DFT results

[HSE] Ag1 Ca1 Zn4 (No. 216): density of states within about 0.4 eV of the Fermi energy = 0.346 states/eV per atom
[vdW-DF-cx] stannite Cu2ZnGeTe4, Ni substituting for Ge (NiGe), 1/4 substitution: theoretical ε(lowest unoccupied) − ε(highest occupied) = 0.000 eV
[LDA] Co3 Ni3 Pd2 (No. 156), Fe substituting for Ni (FeNi) (site 2 of 3), 8.33% Fe doping: density of states within about 0.4 eV of the Fermi energy = 1.162 states/eV per atom, spin polarisation near the Fermi level = -63.64 %, total magnetic moment per cell = 32.76 μB, highest spin moment of any atom = 2.809 μB
[HSE12s] C2 La2 O1 (010) surface (No. 15), 6.4-Å-thick slab (remark: doubtful: it includes the strain energy of another functional's geometry): surface energy per unit area = 0.84 J/m2
[HSE] Ir2 La1 Mg4 (No. 136): density of states within about 0.4 eV of the Fermi energy = 0.303 states/eV per atom
[LDA] Rb2ZnAsH (P21/m), (100) surface, 13.4 Å film: valence band maximum below the vacuum level = 2.59 eV
[HSE] pyrite-type PdSe2: theoretical ε(lowest unoccupied) − ε(highest occupied) = 0.000 eV
[LDA] Ca1 Cu1 In1 (10-10) surface (No. 189), 19.1-Å-thick slab: theoretical band gap E_g = 0.00 eV
[r²SCAN] Ge4 Mo1 W1 (010) surface (No. 65), 12.3-Å-thick slab: average distance from each atom to its closest neighbor = 2.656 Å, geometric slab thickness excluding atomic radii = 10.87 Å, smallest interatomic separation = 2.628 Å
[HSE] As1 Cs1 Na4 P1 Rb1 (No. 5): mixing energy relative to CsRbNa4As2 and CsRbNa4P2 in the Pmm2 structure = 0.326 meV atom⁻¹
[HSE03] Ir1 Mg1 Sc2 (110) surface (No. 123), 17.6-Å-thick slab: workfunction = 3.52 eV
[MS-B86bl] Rh3 Si1 (No. 140), In substituting for Si (InSi), 1/8 substitution (remark: doubtful: it includes the strain energy of another functional's geometry): substitution energy = 2.36 eV
[BEEF-vdW] orthorhombic PtSi (No. 62), Cu substituting for Pt (CuPt), 25% Cu doping: density of states within about 0.4 eV of the Fermi energy = 0.300 states/eV per atom
[HSE] La1 Ni2 Sc1 Sn2 (No. 12), neutral C interstitial (C_i), 24-atom supercell: density of states within about 0.4 eV of the Fermi energy = 0.373 states/eV per atom
[HSE] Al1 As1 In1 P1 (No. 25): E_f = -0.49 eV per atom
[vdW-DF3-opt1] hexagonal GeSb4Te7 (P-3m1), Rh substituting for Sb (site 1 of 2), 1 in 12 (remark: doubtful: it includes the strain energy of another functional's geometry): substitution energy = 0.17 eV